First-principles data

Formula; Space group; Case; Functional; Remark; Energy of formation [eV]
tetragonal Ni₆SiS₂; No. 107; neutral antisite nickel on the silicon sublattice, 36-atom supercell, referenced to the pure elements; DFT-r2SCAN; -; 2.07
cubic double perovskite Ba₂ZnReO₆; -; neutral oxygen-site vacancy, 40-atom supercell, referenced to the pure elements; DFT-r2SCAN; -; 4.82
HfZrTi2Si8; Pmm2; neutral Zr-on-Hf antisite, 48-atom cell, from the pure elements; r2SCAN+SOC; doubtful: it includes the strain energy of another functional's geometry; -0.28
triclinic Rb₃RhF₆; No. 2; neutral rubidium-site vacancy (7-fold site), 30-atom supercell, referenced to the pure elements; DFT-PBEsol; -; 3.17
rhombohedral InGa₃Te₂Se₂; No. 160; neutral selenium-site vacancy (site 1 of 2), 32-atom supercell, referenced to the pure elements; rVV10; -; 2.89
hexagonal Rh₆In₃B₂Sn₂; No. 189; neutral antisite indium on the rhodium sublattice, 26-atom supercell, referenced to the pure elements; DFT-r2SCAN; -; 1.61
Hf₃S₂SeTe₃; -; neutral selenium-site vacancy in a sheet, 36-atom supercell, referenced to the pure elements; SevenNet-0 (machine-learned potential); -; 3.00
monoclinic MgZn₅O₆; No. 12; neutral antisite magnesium on the zinc sublattice (site 1 of 3), 36-atom supercell, referenced to the pure elements; DFT-HSE06; -; -2.80